First-principles data

* tetragonal Pb4MgSeTe4 (space group I4/mmm, No. 139), in the unit cell of Pb4CdSeTe4: r2SCAN meta-GGA avg. NN distance r_NN 2.987 angstrom, average distance from the Mg site to its 6 nearest neighbors 3.107 angstrom